| Compound | Case | Method | Remark | Result |
|---|---|---|---|---|
| hydroxyl-covered monoclinic ZrO2(-111) with a bridging OH density of 4.5 × 10¹⁴ cm⁻² | C atom (in C9H17N2O3Zr; bonded to 3 H and N; one of 3 alike) of the adsorbed product of the step O-Zr(C5H5)(NMe2)2* + O3 → O-Zr(C5H5)(NMe2)(NMeCH2-OOOH)* (earlier: ZrCp(NMe2)3 binds at O-H and loses NMe2 as HNMe2), at a coverage of 0.75/nm² | HSE06 ΔSCF on r²SCAN+rVV10 geometries | not checked against measurements; the product may have lower forms | C 1s core-level shift relative to C bonded to 3 H and N in gas-phase ZrCp(NMe2)3 -0.83 eV |
| MoS2 (monolayer) | one impact of a neutral 50 eV Ar atom, polar angle of incidence 75°, impact parameters of 1.18 Å and 0.63 Å with respect to two first-layer S atoms, surface temperature 0 K, depth counted downward from the top host atom | r²SCAN molecular dynamics | one trajectory, not a mean | distance from the projectile to the nearest atom at 25.9 fs 2.74 Å; distance from the projectile to the nearest atom at 30.1 fs 2.63 Å; distance from the projectile to the nearest atom at 55.6 fs 2.13 Å; distance from the projectile to the nearest atom at 61.7 fs 1.88 Å; distance from the projectile to the nearest atom at 73.4 fs 2.48 Å; distance from the projectile to the nearest atom at 95.6 fs 3.29 Å |
| orthorhombic Hf0.5Zr0.5O2 between W(001) electrodes with 6.0 more O per nm² | O atom (bonded to 2 W at 2.19 to 2.20 Å and 2 Hf at 2.23 to 2.25 Å; 2.6 Å from the defect's centre; 1.6 Å into the orthorhombic Hf0.5Zr0.5O2 from the electrode's outer plane that the polarization points away from) at an O vacancy (1.4 Å outside the electrode's outer plane that the polarization points away from) in a stack | LAK ΔSCF on r²SCAN geometries | atoms' shifts narrowly missed their lab check; one small model of the interface; the stack has a lower, rebuilt form; atoms move off their sites; the defect has rebonded away from its first site | O 1s chemical shift relative to the same atom in the absence of the defect 0.69 eV |
| bare Mo(211) | recoil ejection of Mo from the surface, kick along the outward normal to the Mo atom, which has 12 Mo-Mo bonds to the surface and lies 1.05 Å below the highest atom, 0.97 nm² cell at 0 K, one trajectory after a recoil of 9.333 eV | r²SCAN molecular dynamics | - | peak retarding force on the recoiling molybdenum atom 3.12 eV/Å; upward shift of the molybdenum atom where the force is largest 0.49 Å; ejection angle from the surface normal as the Mo clears the surface 5 deg; lateral kinetic energy of the Mo atom as it clears the surface 0.00 eV; substrate kinetic energy as the molybdenum atom escapes from the surface 0.42 eV; displacement of the most displaced slab atom as the molybdenum atom clears the surface 0.27 Å |